First-principles data

hydroxylated α-Al2O3(0001) with 15.3 bridging OH/nm², reaction O-H* + MnCp2 → O-Mn(C5H5)* + CpH (first ligand exchange), lateral cell area of 1.37 nm² by r2SCAN+rVV10 → r(Mn-O), bond formed, in the product geometry 2.04 Å